Simulation summary

According to r2SCAN meta-GGA, LaCo<sub>3</sub>Ge<sub>2</sub> (P6<sub>3</sub>/mmc) has a CIE 1976 lightness of 75, a colour parameter a* of 3, a CIELAB yellow-blue coordinate b* of 3 and a C* (CIELAB color) of 4.
At the r2SCAN meta-GGA level, Ca2MgPd5Zn2 (P4/mbm) shows a CIE 1976 lightness of 80, a colour parameter a* of 6, a CIELAB yellow-blue coordinate b* of 0.00 and a C* (CIELAB color) of 6.
At the r2SCAN meta-GGA level, Rh<sub>3</sub>CuIn<sub>4</sub> (I4/mmm) shows a CIE 1976 lightness of 71, a colour parameter a* of 5, a CIELAB yellow-blue coordinate b* of 3 and a C* (CIELAB color) of 6.
According to r2SCAN meta-GGA, Zr2NiPdAu2In2 (P-4m2) has a CIE 1976 lightness of 72, a colour parameter a* of -1, a CIELAB yellow-blue coordinate b* of -1 and a C* (CIELAB color) of 2.
At the r2SCAN meta-GGA level, Sr<sub>3</sub>Zn<sub>2</sub>Ge<sub>3</sub> (Cmcm) shows a CIE 1976 lightness of 76, a colour parameter a* of 3, a CIELAB yellow-blue coordinate b* of -6 and a C* (CIELAB color) of 6.
According to r2SCAN meta-GGA, VNiRuPt (Pmmm) has a CIE 1976 lightness of 86, a colour parameter a* of 0.00, a CIELAB yellow-blue coordinate b* of 0.00 and a C* (CIELAB color) of 0.00.
According to r2SCAN meta-GGA, Ca5IrAu2 (Pbam) has a CIE 1976 lightness of 79, a colour parameter a* of -2, a CIELAB yellow-blue coordinate b* of 5 and a C* (CIELAB color) of 5.
According to r2SCAN meta-GGA, ScZr<sub>3</sub>P<sub>4</sub> (P2/c) has a CIE 1976 lightness of 66, a colour parameter a* of 0.00, a CIELAB yellow-blue coordinate b* of -4 and a C* (CIELAB color) of 4.
At the r2SCAN meta-GGA level, Ca<sub>4</sub>MgAg (P4/mmm) shows a CIE 1976 lightness of 86, a colour parameter a* of 7, a CIELAB yellow-blue coordinate b* of 13 and a C* (CIELAB color) of 15.
According to r2SCAN meta-GGA, La<sub>2</sub>Sc<sub>4</sub>Si<sub>3</sub>O<sub>2</sub> (I4/mmm) has a CIE 1976 lightness of 71, a colour parameter a* of -1, a CIELAB yellow-blue coordinate b* of 2 and a C* (CIELAB color) of 2.
At the r2SCAN meta-GGA level, YNi<sub>2</sub>Ga<sub>3</sub> (Cmcm) shows a CIE 1976 lightness of 75, a colour parameter a* of 2, a CIELAB yellow-blue coordinate b* of 0.00 and a C* (CIELAB color) of 2.
According to r2SCAN meta-GGA, HoSe2 (P4/nmm) has a CIE 1976 lightness of 63, a colour parameter a* of 16, a CIELAB yellow-blue coordinate b* of 24 and a C* (CIELAB color) of 29.